RPBE//r²SCAN+rVV10 gives the reaction O-AlMeCl* + H → O-AlMe* + HCl (ligand's removal by a hydrogen atom; following O-H* + AlMe2Cl → O-AlMeCl* + CH4; the grafted Al is bonded to one O and one OH of the surface) on α-cristobalite SiO$_{2}$(101) surface with 4.9 single silanol groups/nm² (cell area 1.63 nm²) (remark: not checked against measurements) an E$_{rxn}$ (non-interacting reactants to non-interacting products) of 0.53 eV, a reaction energy from isolated reactants to adsorbed products (before desorption) of 0.53 eV and an energy cost of releasing the product molecule from the surface into the gas phase of -0.01 eV.
r²SCAN+rVV10//rev-vdW-DF2 predicts that the surface dissociation step RuCl₂(CO)* + * → RuCl(CO)* + Cl* on Al/Ru-terminated RuAl(110) (remark: this method puts whole depositions too far uphill; the slab's lower magnetic state isn't used) has a reaction energy with each species adsorbed separately of -0.16 eV.
rev-vdW-DF2 gives the reaction CCCHCC* → CCHCC* + C* on Al/Cu-terminated θ-CuAl2(101) (remark: not checked against measurements; the surface itself rearranges) a reaction energy with each species adsorbed separately of 0.84 eV.
r²SCAN+rVV10//rev-vdW-DF2 gives the reaction RhO(EtCp)* → Rh(EtCp)* + O* on Rh(100) (remark: this method puts whole depositions too far uphill; a bond is so stretched that an adsorbate may be little more than its pieces) a reaction energy with each species adsorbed separately of -0.08 eV.
RPBE//rev-vdW-DF2 gives the reaction CH3OH* → CH3O* + H* on Ru(10-15) precovered with 0.6 cymene per nm² (1.69 nm² cell, cymene: p-cymene) (remark: not checked against measurements; the search may have missed a lower arrangement of the layer) a reaction energy with each species adsorbed separately of -0.84 eV.
rev-vdW-DF2//r²SCAN+rVV10 predicts that the ligand transfer F* + Hacac → acac* + HF, which hands acac to the added Ga atom (originally bonded to 6 F) on GaF$_{3}$(01$\bar{1}$2) slab with one more GaF$_{3}$ unit (2.01 nm² supercell) (remark: not checked against measurements; the product has a lower form) has an energy of the separated products relative to the separated reactants of -0.55 eV and a reaction energy of the product desorption step of 0.22 eV.
r²SCAN+rVV10//rev-vdW-DF2 gives the reaction Ni(tmeda)Cl$_{2}$* + AlH(CH$_{3}$)$_{2}$* → Ni(tmeda)Cl* + AlH(CH$_{3}$)$_{2}$Cl* on Al-terminated Ni$_{2}$Al$_{3}$(10$\bar{1}$1) (tmeda: tetramethylethylenediamine) (remark: this method puts whole depositions too far uphill) a reaction energy with each species adsorbed separately of -0.52 eV.
HSE06-D3(BJ)//r²SCAN+rVV10 gives the reaction O-H* + Zr(NMe2)4 → O-Zr(NMe2)3* + HNMe2 (first ligand exchange) on hydroxylated wurtzite ZnO (10$\bar{1}$0) with terminal OH, bridging OH and H$_{2}$O densities of 3.0, 3.0 and 3.0 nm⁻² respectively (1.34 nm² supercell) (remark: not checked against measurements) a reaction energy with both reactants and products at infinite separation of -1.60 eV, a reaction energy at the most stable site found, from separated reactants to separated products of -1.79 eV, a reaction energy from separated reactants to adsorbed products, before desorption of -1.61 eV and an E$_{des}$ (product) of 0.01 eV.
r²SCAN+rVV10//rev-vdW-DF2 predicts that Si$_{3}$H$_{8}$* → SiH$_{3}$SiH$_{2}$SiH$_{2}$* + H* on Ni/Si-terminated NiSi(111) with 1.3 iPr-amd per nm² (1.54 nm² cell, iPr-amd: N,N'-diisopropylacetamidinate) (remark: not checked against measurements; an adsorbed state may be short-lived; only a state on top of the layer, and a chemisorbed one may have been missed; it may split as it lands) has a reaction energy with each species adsorbed separately of -1.57 eV.
HSE06-D3(BJ)//r²SCAN+rVV10 gives the reaction PHC(CH3)3* → PC(CH3)3* + H* (decomposition of an adsorbed fragment; the group's H moves to a surface Ge atom that is bonded to its site, and its P atom bonds to a surface Ge atom that is bonded to its site) at neighbouring atoms of two dimers in one row (Ge-PHC(CH3)3 and Ge-H) on Ge(001)-(2×1) with no spectator adsorbates around the reaction site (2.56 nm² supercell) (remark: not checked against measurements) an E$_{rxn}$ of 0.14 eV and a ΔE to the best-site product found of 0.13 eV.
optB88-vdW//rev-vdW-DF2 predicts that the reaction Co(cyclo[CCHCHCHCH])* → Co* + cyclo[CCHCHCHCH]* on Co/Si-terminated CoSi2(110) (remark: this method puts whole depositions too far uphill) has a reaction energy with each species adsorbed separately of -0.19 eV.
RPBE//rev-vdW-DF2 predicts that the reaction H$_{2}$O* + F* → HF* + OH* on the Pt(111) surface (remark: not checked against measurements) has a reaction energy with each species adsorbed separately of 0.08 eV.
RPBE//rev-vdW-DF2 gives the decomposition of SiHCl$_{3}$* to SiHCl$_{2}$* + Cl* over silicon-terminated tetragonal MoSi$_{2}$(112) with preadsorbed oxygen (12.1 atoms/nm²) (supercell area of 1.24 nm²) (remark: not checked against measurements; the surface itself rearranges; the layer has a lower arrangement that the search missed; may include a further rebuilding of the surface) a reaction energy with each species adsorbed separately of 0.29 eV.
RPBE//rev-vdW-DF2 predicts that the reaction HCl* + O* → OH* + Cl* on Al/Cu-terminated η2-CuAl(001) (axes b < c < a) (remark: not checked against measurements) has a reaction energy with each species adsorbed separately of -1.67 eV.
r²SCAN+rVV10//rev-vdW-DF2 predicts that the reaction HfCp(NH)Cl* → Hf(NH)Cl* + (Cp)* on Hf/N-terminated HfN(100) (remark: this method puts whole depositions too far uphill) has a reaction energy with each species adsorbed separately of 0.37 eV.
RPBE//rev-vdW-DF2 gives the HfSi(210) surface reaction CH$_{3}$NH* → CH$_{3}$N* + H* (Si-terminated slab, cell edges b < c < a) (remark: not checked against measurements) a reaction energy with each species adsorbed separately of -0.42 eV.